Computed values

Task: estimate the ωB97X-D3(BJ) result for gas-phase ligand exchange between InCl3 and GeH4 to form InHCl2 and GeH3Cl.
Answer: newly formed In–H bond distance in product 1 1.69 angstrom, Mayer bond order between the newly bonded In and H atoms in the first product 0.95, Hirshfeld partial charge on the In atom of the first product 0.62 e, d(Ge–Cl) of the new bond in the second product 2.15 angstrom, Mayer bond order of the second product's new germanium–chlorine bond 1.01 and q_Hirshfeld(Ge) in product 2 0.33 e